DFT results

an O vacancy in amorphous InGaZnO4 (cooled at 270 K/ps) (mean over samples) was studied in HSE06 + transition-state theory with r²SCAN prefactors (remark: a learned potential made the glass; not checked against measurements), where its log10 D (cm²/s) at 100 °C, q = +2 equals -20.8, its log10 D (cm²/s) at 200 °C, q = +2 equals -16.6, its log10 D (cm²/s) at 300 °C, q = +2 equals -13.9 and its log10 D (cm²/s) at 400 °C, q = +2 equals -12.1.